DFT results

With rev-vdW-DF2//r2SCAN+rVV10, we obtain for the reaction BuCCH → C6H9* + H* (by C-H scission; BuCCH = 1-hexyne) on Cu(111) (clean surface) (0.88 nm² supercell) (remark: not checked against measurements) a ΔE_rxn (separated reactants → adsorbed products) of -1.04 eV. With r²SCAN, we obtain for an In atom (neighbours O at 2.07, 2.09, 2.10 and 2.18 Å; nearest metal Zn at 3.00 Å; 2.02 Å from the defect) at an O vacancy (charge +1; the missing O was bonded to 1 In, 1 Ga and 1 Zn; nearest metals Ga at 1.6 Å, In at 2.0 Å, Zn at 2.4 Å, Zn at 3.2 Å and Zn at 3.3 Å) in a-InGaZnO (In:Ga:Zn = 1:1:2) (remark: not checked against measurements; a learned potential made the glass; this method's Ga and In couplings were 30 to 70% too small in two measured radicals; the isotropic part lacks core polarization; this form is never the stable one in HSE06) a ¹¹⁵In isotropic hyperfine coupling constant of 665 MHz, a smallest-magnitude principal value of the ¹¹⁵In hyperfine tensor of 634 MHz, a ¹¹⁵In hyperfine coupling tensor principal component (intermediate in magnitude) of 641 MHz and a largest-magnitude principal value of the ¹¹⁵In hyperfine tensor of 721 MHz. With ωB97M-V/C-PCM//B3LYP-D4, we obtain for HF₂⁻ attack on a SiH₂(GeH₃)-GeH₃ cluster representing SiGe with Si–Ge bond rupture in aqueous medium (with 3 extra explicit water molecules and 1 M etchant, via an associative route) (remark: this method missed its lab check; rough, as its top isn't a saddle; ωB97M-V's barriers for Ge and SiGe are far above those from measured etch rates) a ΔG‡ at 25 °C (maximum rise in G from the reactants or any prior minimum) of 79.9 kJ mol⁻¹ and a log10 of the pseudo-first-order Eyring rate constant per bond in s⁻¹ at 25 °C and 1 mol/L etchant of -1.2. With unimolecular rate theory on ωB97M(2)//PBE0-D3(BJ), we obtain for gaseous OCHNCO (10 Pa in N₂ carrier gas at 100 Pa) (remark: the same calculation in ωB97M-V missed its lab check on main-group rates; faster routes may be missing) a decadic logarithm of the overall unimolecular decomposition rate by single-step reactions, in s⁻¹, at 100 °C of -18.1, a decadic logarithm of the overall unimolecular decomposition rate by single-step reactions, in s⁻¹, at 200 °C of -11.4, a decadic logarithm of the overall unimolecular decomposition rate by single-step reactions, in s⁻¹, at 300 °C of -7.0, a decadic logarithm of the overall unimolecular decomposition rate by single-step reactions, in s⁻¹, at 400 °C of -4.1 and an onset temperature of one-step unimolecular decomposition, criterion k_tot = 0.01 s⁻¹ of 500 °C. With r2SCAN+rVV10 on rescaled rev-vdW-DF2 geometries, we obtain for Ag in place of one Ru atom in the top plane of the Ru(0001) surface (remark: the same calculation in rev-vdW-DF2 missed its lab check on pure metals) a substitution energy E_sub (Ag on the Ru site, elemental solid reference states) of 0.16 eV and an energy of the impurity at this site relative to the same kind of site 4.2 Å deep (negative means more stable here) of -1.60 eV. Calculations on a Ruᵢ center in ferroelectric lithium metatantalate [R3c] with r²SCAN yield a Ru–O nearest-neighbour bond length for charge +6 of 1.89 angstrom, a Ru–O nearest-neighbour bond length for charge +5 of 1.95 angstrom, a Ru–O nearest-neighbour bond length for charge +4 of 1.98 angstrom, a Ru–O nearest-neighbour bond length for charge +3 of 2.01 angstrom, a Ru–O nearest-neighbour bond length for charge +2 of 2.08 angstrom and a Ru–O nearest-neighbour bond length for charge +1 of 2.11 angstrom. With r²SCAN, we obtain for an O atom (neighbours Ga at 1.81 Å (which has 3 O), Zn at 2.00 Å (4 O), In at 2.07 Å (6 O); 2.91 Å from the defect) at interstitial H (charge -1; as H on metal; nearest metals Ga at 1.6 Å, Zn at 3.0 Å, In at 3.0 Å, Zn at 3.1 Å and Ga at 3.2 Å) in amorphous InGaZnO4 (cooled at 270 K/ps) (remark: such values missed their lab check; a learned potential made the glass; usually not the lowest form at this charge; includes a lasting rearrangement of the glass) a C_Q(¹⁷O) of 5.30 MHz and an EFG tensor asymmetry of 0.44. Calculations on a surface Ir atom (bonded to 9 Ir, and to B of the adsorbate; 0.1 Å above the adsorbate-free surface's top heavy atom) beside reacted BH3 (split into BH (on Ir) and 2 × H (on Ir)) on bare Ir(111) slab (adsorption density 0.98 nm⁻²) with RPBE ΔSCF on r2SCAN+rVV10 geometries (remark: its lab check passed, but had no case like this; other products may be lower) yield an Ir 4f7/2 core-level binding energy relative to EF (calibrated against one experimental peak) of 60.40 eV and an Ir 4f7/2 BE shift from the substrate signal of -0.41 eV. Calculations on H⁺ release from [Sr(H₂O)₉]²⁺ yielding [Sr(OH)(H₂O)₇]⁺ + H₂O in water with r2SCAN-D4/SMD//B3LYP-D4 with no outer waters and a literature proton hydration energy (remark: the same calculation in ωB97M-V/SMD missed its lab check; the method's mean absolute error on like measurements is 4.0 log units) yield an acid dissociation exponent at 25 °C of 15.0. Calculations on the aqueous oxidation of the Si-Si bond of Si(SiH3)F2-SiH3 (a cluster model of silicon) by H2O2 with H3O⁺ (nonconcerted oxidation, 3 additional explicit H₂O, 1 M preformed etchant complex) with ωB97M-V/C-PCM//B3LYP-D4 (remark: this method missed its lab check; in ωB97M-V/SMD it lies below a neighboring minimum, so is no barrier from that side) yield a Gibbs free energy of the first transition state (Si-O bond formation and H transfer) relative to the separated reactants at 25 °C of 58.2 kJ mol⁻¹. With optB88-vdW on rev-vdW-DF2 geometries, we obtain for an ordered monolayer of the thiol C11H25NS (R-SH → RS* + H*, R = 11-aminoundecyl, H* on a surface anion) on pristine (0001) face of the α polymorph of Al₂O₃ (3.41 × 10¹⁴ molecules/cm², 2 per cell) (remark: not checked against measurements) a per-molecule reaction energy ΔEr (from the uncoated surface and gaseous reactant, ΔEr < 0 favorable) of -2.79 eV. Calculations on a vacancy of Se in free-standing monolayer PdSe2 (pentagonal) with rev-vdW-DF2 (remark: such values missed their lab check) yield a charge-state transition level (+/0) referenced to the VBM of -0.31 eV, a charge-state transition level (+/0) under the CBM of 1.70 eV, a vacuum-aligned ε(+1/0) of -5.91 eV, a charge-state transition level (0/−) referenced to the VBM of 1.38 eV, a charge-state transition level (0/−) under the CBM of 0.01 eV and a vacuum-aligned ε(0/-1) of -4.22 eV. With scalar-relativistic Hartree-Fock, we obtain for the Cl–Y pair (neutral atoms, isolated) (lowest state found, classical two-body scattering using the repulsive portion of V(R), COM collision energy) (remark: not checked against measurements) a momentum-transport cross section for collisions at 100 eV of 4.28 Å², a momentum-transport cross section for collisions at 300 eV of 2.50 Å², a momentum-transport cross section for collisions at 1000 eV of 1.19 Å² and a momentum-transport cross section for collisions at 3000 eV of 0.569 Å². With r²SCAN, we obtain for C on Hf's site in monoclinic HfO2 [P21/c] (neutral, C relaxed off the site, like an interstitial beside a vacancy) a d(C–Hf) for the nearest Hf atom among the neighbours of C and of its original site of 2.57 angstrom, a stretching constant k(C–Hf) for the nearest Hf among atoms neighboring C or its starting site of 8.1 eV/Å², a C–O distance (5th nearest O among the neighbors of C and of its original site) of 3.08 angstrom, a radial force constant for the 5th shortest C–O contact (counting O atoms neighbouring C or its unrelaxed site) of -1.0 eV/Å², a C–O distance (6th nearest O among the neighbors of C and of its original site) of 3.24 angstrom and a radial force constant for the 6th shortest C–O contact (counting O atoms neighbouring C or its unrelaxed site) of -0.9 eV/Å². With RPBE, we obtain for a Sb_Co center in hcp cobalt metal (remark: this method missed its lab check) a lowest eigenvalue of the elastic dipole tensor (positive for lattice expansion) of 10.3 eV, an intermediate eigenvalue of the elastic dipole tensor (positive for lattice expansion) of 10.3 eV and a maximum eigenvalue of the elastic dipole tensor Pij (positive = expansive) of 11.2 eV. Calculations on the aqueous cleavage of the Si-Ge bond of Si(SiH3)2(OH)-GeH3 (a cluster model of SiGe) by F⁻ (3 further explicit waters, etchant at 1 mol/L, associative path) with ωB97M-V/SMD//B3LYP-D4 (remark: this method missed its lab check; rough, as its top isn't a saddle; a lower path may exist; ωB97M-V's barriers for Ge and SiGe are far above those from measured etch rates) yield a ΔG‡ at 25 °C (maximum rise in G from the reactants or any prior minimum) of 54.9 kJ mol⁻¹, a log10 of the pseudo-first-order Eyring rate constant per bond in s⁻¹ at 25 °C and 1 mol/L etchant of 3.2 and a log k2 (Eyring, per bond, k2 in M⁻¹ s⁻¹, 25 °C, infinite dilution) of 3.2. Calculations on FeBr(CO)₄ → Fe(CO)₄ + Br (gas phase) with r2SCAN-D4//ωB97X-D3(BJ) (remark: not checked against measurements; a ground state's spin is unsure) yield a bond dissociation energy (BDE) at 0 K of 2.66 eV. With ωB97M-V/SMD//B3LYP-D4, we obtain for the aqueous oxidation of the Si-Si bond of SiH3-SiH3 (a cluster model of silicon) by H2O2 with HCl (3 further explicit waters, etchant at 1 mol/L, its parts already together, one-step oxidation) (remark: this method missed its lab check) a Gibbs energy change ΔG for forming the prereaction complex from the separated reactants at 25 °C of 33.7 kJ mol⁻¹, a Gibbs energy of the transition state relative to the separated reactants (2 Si-O bonds form, Si-Si breaks, O-O breaks and H transfer, 25 °C) of 141.4 kJ/mol and a relative Gibbs energy of the post-reaction complex (25 °C, separated reactants as zero) of -479.3 kJ mol⁻¹. Calculations on a substitutional Zn atom in the top layer of Mo(111) with RPBE on rescaled rev-vdW-DF2 geometries (remark: the same calculation in rev-vdW-DF2 missed its lab check on pure metals) yield a substitution energy E_sub (Zn on the Mo site, elemental solid reference states) of -0.75 eV and an energy of the impurity at this site relative to the same kind of site 5.2 Å deep (negative means more stable here) of -1.71 eV. With r2SCAN + Landauer transport, we obtain for the fcc Ir(111) / about 10 Å of melt-quenched TiN / fcc Ir(111) junction (the lowest in energy of 3 small samples, listed from the bottom up, close-packed rows parallel, the two leads aligned) (remark: this method missed its lab check on sharp joins of pure metals; a learned potential made the glass; the film is partly ordered) a resistance-area product of 5.17 fΩ m², a mean electron reflection probability of 90.8 % and an areal Landauer conductance of 0.1755 ×10¹⁵ S/m². Calculations on fluorine interstitial defect in a-In-Zn-O, In/Zn = 1/3 (average over sites, Fermi energy at the conduction band bottom, with respect to ½F₂) with HSE06 (remark: a learned potential made the glass; not checked against measurements) yield a formation energy in charge state -1 of -2.73 eV. With r2SCAN on r2SCAN+rVV10 geometries, we obtain for a C atom (bonded to 3 H and N) of gaseous N-methylmethanimine (MeNCH2) (gas phase, single molecule) a ground-state QTAIM charge of C of 0.40 e and a final-state partial charge on C from Bader analysis, including the charge of the core hole of -0.75 e. Calculations on the intermediate in the aqueous cleavage of the Ge-O bond of GeH(GeH3)2-OH (a cluster model of germanium) by HF with H3O⁺ (3 further explicit waters, etchant at 1 mol/L, its parts already together, associative path; at this point: adduct) with B3LYP-D4/C-PCM yield a distance between the central Ge and the leaving O of 2.526 angstrom, a germanium–fluorine distance in the new bond of 1.906 angstrom and an entering group–reaction centre–leaving group bond angle of 174 degrees. Calculations on an isolated pair of neutral P and K atoms (lowest electronic state found, head-on collision, by centre-of-mass energy) with scalar-relativistic CCSD(T) (remark: not checked against measurements) yield a distance of closest approach at 1 eV of 2.157 angstrom, a distance of closest approach at 3 eV of 1.888 angstrom, a distance of closest approach at 10 eV of 1.521 angstrom, a distance of closest approach at 30 eV of 1.238 angstrom, a distance of closest approach at 100 eV of 0.959 angstrom and a distance of closest approach at 300 eV of 0.679 angstrom.